According to PET-MAD-S 1.6 (machine-learned potential), hexagonal Na2TiF6 (disodium hexafluorotitanate) [P-62m] has a C44 of 26.96 GPa, a VRH Poisson's ratio of 0.305, an aggregate compressional wave velocity VP of 5.497 km s⁻¹, a polycrystalline shear wave velocity of 2.913 km s⁻¹ and a Debye temperature from elastic wave velocities of 446.4 K.
According to SevenNet-l3i5 (machine-learned potential), Ag2CuSnS4 [I-4] has a C44 of 17.19 GPa, a VRH Poisson's ratio of 0.403, an aggregate compressional wave velocity VP of 3.894 km s⁻¹, a polycrystalline shear wave velocity of 1.568 km s⁻¹ and a Debye temperature from elastic wave velocities of 185.8 K.
According to GGA-PBEsol, tetragonal Cu2TaScCa [I-4m2] has a C44 of 29.61 GPa, a VRH Poisson's ratio of 0.391, an aggregate compressional wave velocity VP of 4.044 km s⁻¹, a polycrystalline shear wave velocity of 1.711 km s⁻¹ and a Debye temperature from elastic wave velocities of 213.5 K.
According to MACE-MPA-0 (machine-learned potential), tetragonal GaPt2Sc [I-4m2] has a C44 of 30.11 GPa, a VRH Poisson's ratio of 0.418, an aggregate compressional wave velocity VP of 3.921 km s⁻¹, a polycrystalline shear wave velocity of 1.471 km s⁻¹ and a Debye temperature from elastic wave velocities of 195.8 K.
At the MACE-MPA-0 (machine-learned potential) level, tetragonal CuHf3Mg2 [P4/mmm] shows a C44 of 67.24 GPa, a VRH Poisson's ratio of 0.296, an aggregate compressional wave velocity VP of 3.729 km s⁻¹, a polycrystalline shear wave velocity of 2.006 km s⁻¹ and a Debye temperature from elastic wave velocities of 244.4 K.
At the PET-MAD-S 1.6 (machine-learned potential) level, tetragonal In3Sc2Ca [P4/mmm] shows a C44 of 43.40 GPa and a VRH Poisson's ratio of 0.318.
At the MACE-MPA-0 (machine-learned potential) level, tetragonal HfGeAs [P4/nmm] shows a C44 of 36.18 GPa, a VRH Poisson's ratio of 0.290, an aggregate compressional wave velocity VP of 4.502 km s⁻¹, a polycrystalline shear wave velocity of 2.447 km s⁻¹ and a Debye temperature from elastic wave velocities of 307.7 K.
At the PET-OMat-S (machine-learned potential) level, rhombohedral ScRbTe2 [R-3m] shows a C44 of 18.51 GPa, a VRH Poisson's ratio of 0.248, an aggregate compressional wave velocity VP of 3.375 km s⁻¹, a polycrystalline shear wave velocity of 1.953 km s⁻¹ and a Debye temperature from elastic wave velocities of 197.8 K.
At the GGA-PBEsol level, Sr2LaTaO6 [R-3] shows a C44 of 39.96 GPa, a highest Γ-point phonon frequency of the simulation cell of 764.7 1/cm, a VRH Poisson's ratio of 0.330, an aggregate compressional wave velocity VP of 5.425 km s⁻¹, a polycrystalline shear wave velocity of 2.731 km s⁻¹ and a Debye temperature from elastic wave velocities of 369.6 K.
According to PET-MAD-S 1.6 (machine-learned potential), trigonal SnKAs [P3m1] has a C44 of 15.64 GPa, a VRH Poisson's ratio of 0.262, an aggregate compressional wave velocity VP of 3.496 km s⁻¹, a polycrystalline shear wave velocity of 1.985 km s⁻¹ and a Debye temperature from elastic wave velocities of 208.0 K.
According to PET-OMat-S (machine-learned potential), rhombohedral Al4ZnAs4S [R3m] has a C44 of 34.11 GPa, a VRH Poisson's ratio of 0.257, an aggregate compressional wave velocity VP of 5.653 km s⁻¹, a polycrystalline shear wave velocity of 3.234 km s⁻¹ and a Debye temperature from elastic wave velocities of 376.4 K.
According to PET-OMat-S (machine-learned potential), rhombohedral RbWF6 (rubidium hexafluorotungstate(V)) [R-3] has a C44 of 4.32 GPa, a VRH Poisson's ratio of 0.313, an aggregate compressional wave velocity VP of 2.311 km s⁻¹, a polycrystalline shear wave velocity of 1.206 km s⁻¹ and a Debye temperature from elastic wave velocities of 153.6 K.
At the MACE-MPA-0 (machine-learned potential) level, rhombohedral Mg3Ba3AsP2H3 [R3] shows a C44 of 36.62 GPa, a VRH Poisson's ratio of 0.241, an aggregate compressional wave velocity VP of 4.657 km s⁻¹, a polycrystalline shear wave velocity of 2.719 km s⁻¹ and a Debye temperature from elastic wave velocities of 322.2 K.
According to r²SCAN, tetragonal Ga2SbBi [P-4m2] has a C44 of 34.84 GPa, a VRH Poisson's ratio of 0.253, an aggregate compressional wave velocity VP of 3.635 km s⁻¹, a polycrystalline shear wave velocity of 2.090 km s⁻¹ and a Debye temperature from elastic wave velocities of 221.5 K.
According to PET-OMat-S (machine-learned potential), tetragonal Ag2InAu [P4/mmm] has a C44 of 15.96 GPa, a VRH Poisson's ratio of 0.421, an aggregate compressional wave velocity VP of 2.756 km s⁻¹, a polycrystalline shear wave velocity of 1.018 km s⁻¹ and a Debye temperature from elastic wave velocities of 128.1 K.
According to PET-OMAD-S (machine-learned potential), hexagonal InCu6Ag [P-6m2] has a C44 of 37.26 GPa, a VRH Poisson's ratio of 0.374, an aggregate compressional wave velocity VP of 4.333 km s⁻¹, a polycrystalline shear wave velocity of 1.944 km s⁻¹ and a Debye temperature from elastic wave velocities of 276.4 K.
According to PET-OMAD-S (machine-learned potential), tetragonal MgCd4SeTe4 [I-4m2] has a C44 of 17.47 GPa, a VRH Poisson's ratio of 0.359, an aggregate compressional wave velocity VP of 3.255 km s⁻¹, a polycrystalline shear wave velocity of 1.527 km s⁻¹ and a Debye temperature from elastic wave velocities of 159.9 K.
At the SevenNet-0 (machine-learned potential) level, tetragonal AlKO3 [P4mm] (remark: doubtful: the cell is unstable against strain in DFT) shows a C44 of 14.80 GPa, a VRH Poisson's ratio of 0.385, an aggregate compressional wave velocity VP of 5.382 km s⁻¹, a polycrystalline shear wave velocity of 2.324 km s⁻¹ and a Debye temperature from elastic wave velocities of 319.4 K.
At the PET-OMat-S (machine-learned potential) level, W5MoN6 [P-62m] shows a C44 of 90.66 GPa, a VRH Poisson's ratio of 0.334, an aggregate compressional wave velocity VP of 6.036 km s⁻¹, a polycrystalline shear wave velocity of 3.015 km s⁻¹ and a Debye temperature from elastic wave velocities of 462.5 K.
According to PET-OMAD-S (machine-learned potential), tetragonal ZnPt4Mg3 [I4/mmm] has a C44 of 83.73 GPa, a VRH Poisson's ratio of 0.302, an aggregate compressional wave velocity VP of 4.232 km s⁻¹, a polycrystalline shear wave velocity of 2.255 km s⁻¹ and a Debye temperature from elastic wave velocities of 304.6 K.
At the PET-MAD-S 1.6 (machine-learned potential) level, rhombohedral TiLuN2 [R-3m] shows a C44 of 177.1 GPa, a VRH Poisson's ratio of 0.191, an aggregate compressional wave velocity VP of 6.837 km s⁻¹, a polycrystalline shear wave velocity of 4.226 km s⁻¹ and a Debye temperature from elastic wave velocities of 620.1 K.
At the SevenNet-l3i5 (machine-learned potential) level, Ta4CN [I-4m2] shows a C44 of 68.93 GPa, a VRH Poisson's ratio of 0.349, an aggregate compressional wave velocity VP of 4.715 km s⁻¹, a polycrystalline shear wave velocity of 2.270 km s⁻¹ and a Debye temperature from elastic wave velocities of 316.1 K.
According to PET-OMat-S (machine-learned potential), WCuPtNi [I-4m2] has a C44 of 94.68 GPa, a VRH Poisson's ratio of 0.410, an aggregate compressional wave velocity VP of 4.383 km s⁻¹, a polycrystalline shear wave velocity of 1.715 km s⁻¹ and a Debye temperature from elastic wave velocities of 243.2 K.
At the PET-OMat-S (machine-learned potential) level, trigonal Si3Ge2Sn [P3m1] shows a C44 of 36.64 GPa, a VRH Poisson's ratio of 0.238, a calculated Vickers hardness (empirical relation) of 6.110 GPa, an aggregate compressional wave velocity VP of 5.385 km s⁻¹, a polycrystalline shear wave velocity of 3.159 km s⁻¹ and a Debye temperature from elastic wave velocities of 362.6 K.
According to PET-OMat-S (machine-learned potential), rhombohedral AuYTe2 [R-3m] has a C44 of 2.24 GPa and a VRH Poisson's ratio of 0.411.
At the GGA-PBEsol level, cubic AlCuIrTi [F-43m] shows a C44 of 108.3 GPa, a free-carrier plasma energy averaged over all directions of 3.795 eV, a (ρλ)_avg over directions of 10.53 10⁻¹⁶ Ω m² and a VRH Poisson's ratio of 0.366.
At the EAM (force field) level, Co2AuCu [P4/mmm] (remark: doubtful: it relaxed to a cell whose proportions differ from the given one's by over 8%) shows a C44 of 72.30 GPa, a VRH Poisson's ratio of 0.360, an aggregate compressional wave velocity VP of 4.142 km s⁻¹, a polycrystalline shear wave velocity of 1.935 km s⁻¹ and a Debye temperature from elastic wave velocities of 277.8 K.
At the GGA-PBEsol level, Pb2BiI [R-3m] shows a C44 of 27.02 GPa, a VRH Poisson's ratio of 0.283, an aggregate compressional wave velocity VP of 2.577 km s⁻¹, a polycrystalline shear wave velocity of 1.419 km s⁻¹ and a Debye temperature from elastic wave velocities of 142.9 K.
According to PET-OMAD-S (machine-learned potential), tetragonal Sn2Ru2ZrHf [P-4m2] has a C44 of 14.80 GPa, a VRH Poisson's ratio of 0.415, an aggregate compressional wave velocity VP of 4.108 km s⁻¹, a polycrystalline shear wave velocity of 1.562 km s⁻¹ and a Debye temperature from elastic wave velocities of 192.6 K.
According to PET-OMat-S (machine-learned potential), trigonal Pb6SSe4Te [P3m1] has a C44 of 35.70 GPa, a VRH Poisson's ratio of 0.279, an aggregate compressional wave velocity VP of 3.060 km s⁻¹, a polycrystalline shear wave velocity of 1.694 km s⁻¹ and a Debye temperature from elastic wave velocities of 180.1 K.
At the SevenNet-l3i5 (machine-learned potential) level, hexagonal Al2PtRhTi2 [P-6m2] shows a C44 of 16.87 GPa, a VRH Poisson's ratio of 0.426, an aggregate compressional wave velocity VP of 5.156 km s⁻¹, a polycrystalline shear wave velocity of 1.852 km s⁻¹ and a Debye temperature from elastic wave velocities of 252.0 K.
According to SevenNet-0 (machine-learned potential), tetragonal Au3RhV4 [I4/mmm] has a C44 of 58.17 GPa, a VRH Poisson's ratio of 0.391, an aggregate compressional wave velocity VP of 4.190 km s⁻¹, a polycrystalline shear wave velocity of 1.772 km s⁻¹ and a Debye temperature from elastic wave velocities of 240.7 K.